First-principles data

Within DFT-PBE, Fe4Pt [I4/mmm] is found to have a density of 10.95 g/cm³, a mean distance to the nearest neighbour of 2.509 Å, a lattice constant a of 2.902 Å, a lattice constant c of 15.07 Å and a mean distance from the Pt site to its 12 nearest neighbours of 2.733 Å.